formula & space group & case & functional & remark & result & observed \\
\hline
MnPtSb & F-43m & neutral Pt vacancy, 24-atom cell & WC & - & density of states within about 0.4 eV of the Fermi level 0.343 states/eV per atom; spin polarisation near the Fermi level 49.40 %; net spin moment of the cell 32.63 μB; largest spin moment on one atom 4.023 μB & - \\
HfZrO₄ & P2₁/m & neutral Hf_{Zr} defect, 24-atom supercell & GGA-PBEsol & - & mean outward shift of the defect site's first shell of neighbours -0.015 Å; largest shift of a host atom 0.017 Å & - \\
Zr3Ge3N8 & R3 & - & GGA-PBE & - & calculated widest gap near the Fermi level 2.286 eV; calculated gap between filled and empty levels 2.286 eV & - \\
OsPt4 & R-3m & (10-11) surface, 4.8 Å film & r²SCAN & - & density of states within about 0.2 eV of the Fermi level 1.196 states/eV per atom & - \\
Cd5S3Se2 & R3m & (11-20) surface, 6.4 Å film & PET-OMAD-S (machine-learned potential) & - & surface energy 0.41 J/m² & - \\
L21 TiAlRu₂(110) surface & - & slab thickness = 8.5 Å & GGA-PBEsol & - & work function 4.70 eV & - \\
MgCdTe₂(112̄0) surface & R3m & slab thickness = 4.6 Å & HSE06@PBE & - & calculated smallest direct gap 3.048 eV & - \\
Al₂GaB₃N₃P₃(101̄0) surface & P31m & slab thickness = 4.8 Å & PBE0@PBE & - & ionization potential 6.33 eV & - \\
Cd₂TeSe & R3m & - & Stillinger-Weber (force field) & - & volume 30.7 Å³ per atom & - \\
TiVO₄(010) surface & Cmmm & slab thickness = 13.0 Å & BLYP & - & work function 5.02 eV & - \\
GeBiSb₃Te₇ & P3m1 & - & LDA & - & calculated gap between filled and empty levels 0.166 eV; calculated widest gap near the Fermi level 0.210 eV & - \\
NbTi₃Si₄ & Pmmm & (001) biaxial strain ε_∥ = -1.2%, ordered-cell indexing & GGA-PBEsol & - & lattice constant a 3.506 Å; lattice constant b 4.262 Å; lattice constant c 7.660 Å & - \\
CuInSSe(010) surface & Cc & slab thickness = 4.0 Å & revPBE+D3(BJ) & doubtful: it includes the strain energy of another functional's geometry & surface energy 0.67 J/m² & - \\
TiSiO₄ & Cmmm & neutral V_{O} defect (next to 1 Si and 2 Ti), 24-atom supercell & GGA-PBE & - & calculated widest gap near the Fermi level 1.529 eV; calculated gap between filled and empty levels 0.666 eV & - \\
CoCuO₄ & Cmmm & - & GGA-PBEsol & - & density of states within about 0.4 eV of the Fermi level 0.748 states/eV per atom; spin polarisation near the Fermi level -16.39 %; largest spin moment on one atom 0.912 μB & - \\
La₂O₂Te(101) surface & I4/mmm & slab thickness = 11.8 Å & HSE & - & calculated band gap 2.06 eV & - \\
Ba₃Al₂Si₂ & Immm & neutral V_{Al} defect, pure-element reservoirs, 35-atom supercell & PET-MAD-S 1.6 (machine-learned potential) & - & defect formation energy 1.43 eV & - \\
Pb₃ZrTi₂O₉ & Pm & Tl_{Pb} defect (8-fold site), sublattice concentration 1/6 & GGA-PBEsol & - & lattice constant a 5.776 Å; lattice constant b 3.957 Å; lattice constant c 8.942 Å; mean distance from the doped site to its 8 nearest neighbours 2.714 Å; change in volume per atom -0.393 % & - \\
Mo₃InSe₃ & P6₃/m & Bi_{In} defect, sublattice concentration 1/4 & RPBE & doubtful: it includes the strain energy of another functional's geometry & substitution energy 2.15 eV & - \\
Zr₂Ag & I4/mmm & - & GGA-PBE & - & density of states within about 0.2 eV of the Fermi level 0.639 states/eV per atom; mean Fermi velocity 4.211 10⁵ m/s & - \\
K₂AgBiSb₂ & P4̄m2 & neutral V_{Sb} defect, pure-element reservoirs, 24-atom supercell & PW91 & doubtful: it includes the strain energy of another functional's geometry & defect formation energy 0.74 eV & - \\
C15b Laves phase MgCu₄Sn & - & neutral Hᵢ defect, pure-element reservoirs, 24-atom supercell & r²SCAN & - & defect formation energy 0.54 eV & - \\
TaWS₄ & P3̄m1 & Nb_{Ta} defect, sublattice concentration 1/6 & PET-OMAD-S (machine-learned potential) & doubtful: it includes the strain energy of another functional's geometry & substitution energy -0.02 eV & - \\
2H-SnS2 & P-3m1 & sheet, 1 layer & r²SCAN & - & electron affinity 5.33 eV & SnS2 (P-3m1): electron affinity 4.16 eV (single crystal, 300 K, slight surface contamination, possible band bending, XPS and IPES) \\
R-Nb₂O₅ & - & - & MACE-MPA-0+D3(BJ) (machine-learned potential) & - & energy of formation -2.70 eV per atom & Nb2O5 (monoclinic): formation enthalpy -1897 kJ/mol (298 K) \\
Al2AsSb & R3m & (11-20) surface, 6.3 Å film & GGA-PBEsol & doubtful: it includes the strain energy of another functional's geometry & surface energy 0.70 J/m² & - \\
ScAsSeTe2 & - & sheet & WC & doubtful & electron affinity 5.12 eV & - \\
Sr₂HfNbO₆ & P2₁/c & - & SevenNet-0 (machine-learned potential) & - & volume 13.7 Å³ per atom & - \\
VCl₃ & - & freestanding sheet & r²SCAN & - & largest spin moment on one atom 1.956 μB & - \\
full-Heusler MnCo₂Sb(110) surface & - & slab thickness = 4.2 Å & GGA-PBEsol & - & mean distance to the nearest neighbour 2.432 Å; distance between the film's outermost nuclei 2.524 Å; shortest distance between two atoms 2.388 Å & - \\
MoSiC₂ & P3m1 & Ga_{Si} defect (site 1 of 2), x_Ga = 12.5% & r²SCAN+rVV10 & - & density of states within about 0.4 eV of the Fermi level 0.381 states/eV per atom & - \\
body-centered cubic Mo(110) surface & - & slab thickness = 6.7 Å & GGA-PBE & - & surface energy 2.92 J/m² & Mo (bcc, Im-3m): mean surface energy 2.2 J/m² \\